Computed values

Within rev-vdW-DF2, the band of the N-H stretch of NH bonded to Mo and N (mixed with the symmetric N-H stretch of weakly hydrogen-bonded NH2 bonded to N; one mode per cell) at the reacting site after the step O-MoCl4* + N2H4 → O-MoCl3(NHNH2)* + HCl (earlier: MoCl5 binds at O-H and loses Cl as HCl) on α-cristobalite SiO2(101) with 4.9 single silanols per nm² (1.6 nm² cell) (remark: such values missed their lab check in r2SCAN+rVV10; the product may have lower forms) is found to have a vibrational frequency in the harmonic approximation of 3311 1/cm.